GGA-PBEsol gives Pb2SeSO6 in Pm (under biaxial strain of -1% in the (010) plane) a lattice constant a of 4.456 Å, a b of 5.443 Å, a cell parameter along the c axis of 6.375 Å, a density of 6.958 g/cc, a mean nearest-neighbour (NN) spacing of 1.811 Å and a minimum first-shell distance around Pb of 2.530 Å.